DFT results

## reaction IrCp(CO)2* + O* → Ir(CO)2* + cyclo[CH(O)CHCHCHCH]* on Ir(111) precovered with 7.4 O per nm², 1.61 nm² cell
optB88-vdW//rev-vdW-DF2 results
remark: the same calculation in rev-vdW-DF2 missed its lab check on clean surfaces' barriers; the barrier may be far too high, as the path may not begin at the reactant's lowest pose; the barrier may be too low, as DFT didn't follow the whole path; a lower path may have been missed; DFT didn't follow the whole path
E_act vs. separately adsorbed reactants: 2.53 eV